{"formula": "9R Li", "sg": "R-3m", "case": "r2SCAN structure", "xc": "LAK + Boltzmann transport with a constant mean free path", "remark": "the same calculation in r2SCAN missed its lab check", "apparent Hall density at T = 295 K based on the magnitude of the average RH [×10²² cm⁻³]": 6.54, "Hall mobility per nm of mean free path at 295 K [cm2/V·s]": 0.965}
{"formula": "NaBi", "sg": "P4/mmm", "case": "r2SCAN structure", "xc": "r2SCAN + Boltzmann transport with a constant mean free path", "remark": "this method missed its lab check; without dispersion, so weakly bound layers or chains may lie too far apart; the lattice has imaginary phonons at 295 K in one or more functionals; so anisotropic that a polycrystal's value can lie far from the mean", "apparent Hall density at T = 295 K based on the magnitude of the average RH [×10²² cm⁻³]": 3.53, "Hall mobility per nm of mean free path at 295 K [cm2/V·s]": 1.40}
{"formula": "heazlewoodite-type Ni3Se2", "case": "r²SCAN geometry", "xc": "LAK + Boltzmann transport with a constant mean free path", "remark": "the same calculation in r2SCAN missed its lab check", "apparent Hall density at T = 295 K based on the magnitude of the average RH [×10²² cm⁻³]": 4.88, "Hall mobility per nm of mean free path at 295 K [cm2/V·s]": 0.733}
{"formula": "Pt3Al", "sg": "Pm-3m", "case": "r2SCAN structure", "xc": "LAK + Boltzmann transport with a constant mean free path", "remark": "the same calculation in r2SCAN missed its lab check; the lattice has imaginary phonons at 295 K in one or more functionals", "apparent Hall density at T = 295 K based on the magnitude of the average RH [×10²² cm⁻³]": 3.01, "Hall mobility per nm of mean free path at 295 K [cm2/V·s]": 2.05}
{"formula": "ScSn2", "sg": "I41/amd", "case": "r²SCAN geometry", "xc": "r2SCAN + Boltzmann transport with a constant mean free path", "remark": "this method missed its lab check; so anisotropic that a polycrystal's value can lie far from the mean", "apparent Hall density at T = 295 K based on the magnitude of the average RH [×10²² cm⁻³]": 3.72, "Hall mobility per nm of mean free path at 295 K [cm2/V·s]": 1.00}
{"formula": "Sc3Ni4Si4", "sg": "Immm", "case": "relaxed using the r2SCAN functional, a the shortest axis and c the longest", "xc": "HSE06 + Boltzmann transport with a constant mean free path", "remark": "the same calculation in r2SCAN missed its lab check", "apparent Hall density at T = 295 K based on the magnitude of the average RH [×10²² cm⁻³]": 2.13, "Hall mobility per nm of mean free path at 295 K [cm2/V·s]": 1.08}
{"formula": "Hf2Ga", "sg": "I4/mcm", "case": "r²SCAN geometry", "xc": "r2SCAN + Boltzmann transport with a constant mean free path", "remark": "this method missed its lab check", "apparent Hall density at T = 295 K based on the magnitude of the average RH [×10²² cm⁻³]": 2.91, "Hall mobility per nm of mean free path at 295 K [cm2/V·s]": 1.81}
{"formula": "TaSn2", "sg": "Fddd", "case": "relaxed using the r2SCAN functional, a the shortest axis and c the longest", "xc": "LAK + Boltzmann transport with a constant mean free path", "remark": "the same calculation in r2SCAN missed its lab check", "apparent Hall density at T = 295 K based on the magnitude of the average RH [×10²² cm⁻³]": 4.45, "Hall mobility per nm of mean free path at 295 K [cm2/V·s]": 0.746}